First-principles data

Crystal & Space group & System & Theory & Ballistic-limit conductance per cross-sectional area, current crossing the (111) plane [×10¹⁵ S/m²] \\
\hline
Pd$_{3}$S & No. 63 & structure optimized with r2SCAN, axes chosen so that a > c > b & DFT (PBEsol) & 0.261 \\